Computed values

When LaMnCuGe₂ (space group I-4m2, tetragonal) is calculated with r2SCAN meta-GGA, the magnetic moment on the lanthanum atom is 0.06 μ_B, the magnetic moment on the manganese atom is 3.72 μ_B, the magnetic moment on the copper atom is 0.04 μ_B and the magnetic moment on the germanium atom is -0.05 μ_B.

We ran r2SCAN meta-GGA on YSc₂Ni₉ (space group R-3m, rhombohedral) and found that its magnetic moment on the yttrium atom is -0.05 μ_B and its magnetic moment on the scandium atom is -0.08 μ_B.

We ran r2SCAN meta-GGA on Hg₂RhF₈ (space group P-1, triclinic) and found that its magnetic moment on the rhodium atom is 0.57 μ_B.

We ran r2SCAN meta-GGA on Ni₂MnTe₃ (space group C2/m, monoclinic) and found that its magnetic moment on the manganese atom is 3.90 μ_B.

When K₄EuP₂S₈ (space group Ibam, orthorhombic) is calculated with r2SCAN+rVV10, the magnetic moment on the europium atom is 6.87 μ_B.

When V5Fe4P4 (space group I4/m) is calculated with r2SCAN meta-GGA, the magnetic moment on the iron atom is 2.44 μ_B and the magnetic moment on the phosphorus atom is -0.04 μ_B.

When C₂H₈CuMoN₂O₄ (space group P2₁/c, monoclinic) is calculated with r2SCAN+rVV10, the magnetic moment on the copper atom is 0.65 μ_B.

When Ba2ScCmO6 (space group Fm-3m) is calculated with r2SCAN meta-GGA, the local magnetic moment on Cm is 4.99 μ_B.

We ran r2SCAN meta-GGA on CrFe₆Ge (space group Pm-3, cubic) and found that its magnetic moment on the chromium atom is -2.75 μ_B, its magnetic moment on the iron atom is 2.72 μ_B and its magnetic moment on the germanium atom is -0.12 μ_B.

We ran r2SCAN+rVV10 on PbNp₂Br₈ (space group C2/m, monoclinic) and found that its magnetic moment on the neptunium atom is 3.77 μ_B.

We ran r2SCAN+U on K₂FePuO₆ (space group Fm-3m, cubic) and found that its magnetic moment on the iron atom is 3.90 μ_B and its magnetic moment on the plutonium atom is 1.61 μ_B.

When Y₂MnFe (space group R3m, rhombohedral) is calculated with r2SCAN+rVV10, the magnetic moment on the manganese atom is 2.54 μ_B and the magnetic moment on the iron atom is -1.99 μ_B.

When Li₈YO₆ (space group R-3, rhombohedral) is calculated with r2SCAN meta-GGA, the magnetic moment on the oxygen atom is 0.15 μ_B.

When Cs₂Mg₃NpF₁₂ (space group R-3m, rhombohedral) is calculated with r2SCAN+U, the magnetic moment on the neptunium atom is 2.59 μ_B.

We ran r2SCAN+U on K4Ce3VO8 (space group R-3m) and found that its magnetic moment on the cerium atom is 0.65 μ_B and its magnetic moment on the vanadium atom is 2.35 μ_B.

When Rb₃CoAg₂H₉ (space group R-3m, rhombohedral) is calculated with r2SCAN meta-GGA, the magnetic moment on the cobalt atom is 0.21 μ_B and the magnetic moment on the silver atom is 0.12 μ_B.